First-principles data

- GeSi2N4 (Pm), +1.5% uniaxial strain along [100], other dimensions held: HSE06@PBE calculated electronic band gap 4.8 eV
- hcp Mn (#194): DFT-r2SCAN calculated electronic band gap 0.0 eV; vs expt.: Mn (phase not stated): band gap 0 eV (a metal, no gap)